gaseous MnMe(CO)3, name: tricarbonyl(methyl)manganese | ωB97M-V//ωB97X-D3(BJ) (remark: a ground state's spin is unsure) | change in the cation's energy on relaxing from the neutral's geometry: -1.79 eV | change in the anion's energy on relaxing from the neutral's geometry: -0.32 eV